rearranged form of bare monoclinic HfO2(001), recoil ejection of Hf from the surface, kick along the outward normal to the Hf atom, which has 5 Hf-O bonds to the surface and lies 0.92 Å below the highest atom, 1.06 nm² cell at 0 K by r2SCAN+rVV10 on r2SCAN geometries (remark: not checked against measurements) → ΔE for removal of neutral Hf to infinity (all atoms frozen) 23.56 eV
F-substituted H:Si(100)-(2×1) (1.7 F/nm² replacing H, originally one H per dimer atom), recoil ejection of SiF from the surface, kick along the outward normal to the group SiF as a whole, which has 3 Si-Si bonds to the surface and whose Si lies 1.51 Å below the highest atom, 1.18 nm² cell at 0 K by r2SCAN+rVV10 on r2SCAN geometries (remark: the same calculation in r2SCAN missed its lab check on differences between elements' cohesive energies) → energy cost of removing a neutral SiF group with both fragment and surface held rigid 6.58 eV
Si0.5Ge0.5(100)-(2×1), with one Cl on each dimer atom, recoil ejection of Cl from the surface, kick along the outward normal to the Cl atom, which has 1 Cl-Ge bond to the surface and is outermost, 1.22 nm² cell at 0 K by r2SCAN meta-GGA (remark: not checked against measurements) → ΔE for removal of neutral Cl to infinity (all atoms frozen) 3.55 eV